Computed values

monoclinic ordered GaP$_{0.4}$As$_{0.4}$Sb$_{0.2}$ (C2) by MACE-MPA-0+D3(BJ) (machine-learned potential) -> E$_{form}$ -0.3 eV/atom
La2Rh2Au (Cmmm) by WC (remark: doubtful: it includes the strain energy of another functional's geometry) -> E$_{form}$ -0.7 eV/atom
monoclinic Ag$_{4}$Ga$_{5}$Zn$_{2}$ (C2/m) by PET-OMAD-S (machine-learned potential) -> E$_{form}$ 0.0 eV/atom
ScBi2SbSe6 (Cm) by r2SCAN+D3(BJ) -> E$_{form}$ -0.8 eV/atom
trigonal Cr$_{2}$S$_{6}$Ta (P$\bar{3}$1m) by r2SCAN+D3(BJ) -> E$_{form}$ -1.0 eV/atom
orthorhombic BC$_{3}$K$_{2}$N$_{3}$ (Fdd2) by r2SCAN+rVV10 -> E$_{form}$ -0.3 eV/atom
monoclinic BrPoRh (C2/m) by PET-MAD-S 1.6+D3(BJ) (machine-learned potential) -> E$_{form}$ -0.5 eV/atom
rhombohedral ordered K$_{0.5}$Na$_{0.5}$Sr$_{0.5}$Ca$_{0.5}$Br$_{3}$ (R3) by PBEsol+D3 -> E$_{form}$ -2.3 eV/atom
tetragonal PdRh$_{2}$Zn$_{3}$ (P4/mmm) by DFT (PBEsol) -> E$_{form}$ -0.5 eV/atom
rhombohedral Ba$_{6}$IrPt (R$\bar{3}$) by optB88-vdW (remark: doubtful: it includes the strain energy of another functional's geometry) -> E$_{form}$ -0.4 eV/atom
tetragonal In$_{2}$Se$_{8}$Zn$_{5}$ (I$\bar{4}$m2) by DFT-LDA (remark: doubtful: it includes the strain energy of another functional's geometry) -> E$_{form}$ -0.5 eV/atom
Ca3AgIn2 (P4/mmm) by DFT (PBEsol) -> E$_{form}$ -0.4 eV/atom